Calculated properties

1. fluorinated wurtzite ZnO(10-10), with 11.9 F per nm², reaction Zn* + F* + NH3(g) → Zn(NH2)* + HF(g) at a top Zn atom (originally bonded to 4 F and 1 O), 1.34 nm² cell: HSE06-D3(BJ)//r2SCAN+rVV10 (remark: not checked against measurements; the surface is metastable, as it has a lower form) reaction energy ΔE for taking up the ligand -0.09 eV